Computed values

## tetragonal RuNiSi4 [P4/mmm]
MACE-MPA-0 (machine-learned potential) results
remark: doubtful: it relaxed to a cell whose proportions differ from the given one's by over 8%
lowest q = 0 optical phonon frequency ν_opt (minus sign if imaginary): 93.11 cm^-1

## cubic GdN [Fm-3m], (110)-plane biaxial strain: +1%
PET-OMat-S (machine-learned potential) results
lowest q = 0 optical phonon frequency ν_opt (minus sign if imaginary): -70.35 cm^-1

## monoclinic AlGa4PAs4 [Cm]
SevenNet-l3i5+D3(BJ) (machine-learned potential) results
lowest q = 0 optical phonon frequency ν_opt (minus sign if imaginary): 68.34 cm^-1

## osbornite (TiN), uniaxial [110] strain of +1.5%, laterally clamped
DFT-LDA results
lowest q = 0 optical phonon frequency ν_opt (minus sign if imaginary): 526.5 cm^-1

## rhombohedral Hf3CN [R-3]
PET-OMat-S (machine-learned potential) results
lowest q = 0 optical phonon frequency ν_opt (minus sign if imaginary): 108.3 cm^-1

## tetragonal CoNiAl [I4mm]
PET-OMat-S (machine-learned potential) results
lowest q = 0 optical phonon frequency ν_opt (minus sign if imaginary): 202.9 cm^-1

## WSe2, 2D sheet, biaxial strain ε∥ = +2%
Stillinger-Weber (force field) results
lowest q = 0 optical phonon frequency ν_opt (minus sign if imaginary): 173.9 cm^-1

## SrPbAsI [Pmm2]
PBE+D3(BJ) results
lowest q = 0 optical phonon frequency ν_opt (minus sign if imaginary): -30.36 cm^-1

## tetragonal SnZnPF [P4/mmm]
GGA-PBEsol results
lowest q = 0 optical phonon frequency ν_opt (minus sign if imaginary): -67.26 cm^-1

## B20 CoSi [P213], +1% biaxial strain in the (111) plane
PET-MAD-S 1.6 (machine-learned potential) results
lowest q = 0 optical phonon frequency ν_opt (minus sign if imaginary): 179.2 cm^-1

## ReTe2, 2D sheet, at the lattice parameters of WTe2
GGA-PBE results
lowest q = 0 optical phonon frequency ν_opt (minus sign if imaginary): 117.0 cm^-1

## monoclinic Ge2Si3O10 [C2]
rigid-ion Morse (force field) results
lowest q = 0 optical phonon frequency ν_opt (minus sign if imaginary): 39.99 cm^-1

## hexagonal MgBi [P-6m2], (0001)-plane biaxial strain: -1%
r²SCAN results
remark: doubtful: it relaxed to a cell whose proportions differ from the given one's by over 8%
lowest q = 0 optical phonon frequency ν_opt (minus sign if imaginary): 126.9 cm^-1

## trigonal InGaAs2N4 [P3m1]
GGA-PBE results
lowest q = 0 optical phonon frequency ν_opt (minus sign if imaginary): 76.78 cm^-1

## In2TeSe, sheet, +1% uniaxial strain in its plane, at right angles to a shortest lattice vector
SevenNet-l3i5 (machine-learned potential) results
lowest q = 0 optical phonon frequency ν_opt (minus sign if imaginary): 26.74 cm^-1

## cubic VFeNi6 [Fm-3m]
PET-OMat-S (machine-learned potential) results
lowest q = 0 optical phonon frequency ν_opt (minus sign if imaginary): 124.3 cm^-1

## orthorhombic WCrO6 [Cmmm]
PET-OMAD-S (machine-learned potential) results
lowest q = 0 optical phonon frequency ν_opt (minus sign if imaginary): -597.7 cm^-1

## B2 TiRu [Pm-3m], -0.8% biaxial strain in the (110) plane
GGA-PBEsol results
lowest q = 0 optical phonon frequency ν_opt (minus sign if imaginary): 229.8 cm^-1

## H2InCrO4 [Pm]
MACE-MPA-0 (machine-learned potential) results
lowest q = 0 optical phonon frequency ν_opt (minus sign if imaginary): 148.4 cm^-1

## InGaSeTe [R3m], +1.5% biaxial strain in the (0001) plane
DFT-LDA results
lowest q = 0 optical phonon frequency ν_opt (minus sign if imaginary): 41.56 cm^-1

## hexagonal TeMoO6 [P6/mmm]
PET-OMAD-S (machine-learned potential) results
lowest q = 0 optical phonon frequency ν_opt (minus sign if imaginary): -307.8 cm^-1

## hexagonal NiTe, (0001)-plane biaxial strain: +0.5%
GGA-PBEsol results
lowest q = 0 optical phonon frequency ν_opt (minus sign if imaginary): 94.26 cm^-1

## InTlNSb [P3m1]
PBE+D3(BJ) results
lowest q = 0 optical phonon frequency ν_opt (minus sign if imaginary): 26.87 cm^-1

## Te-I
PBE+D4 results
lowest q = 0 optical phonon frequency ν_opt (minus sign if imaginary): 82.26 cm^-1